DFT results

formula  symmetry  system  functional  net spin magnetization summed over all Fe sites [electrons]  net spin magnetization summed over all Hf sites [electrons]  net spin magnetization summed over all O sites [electrons]  net spin magnetization summed over all Si sites [electrons]
HfSiO4  I41/amd  Fe on Hf's site, charge -2, spin 2, about D2d symmetry  PBEsol on HSE06 geometries  3.66  0.01  0.32  0.02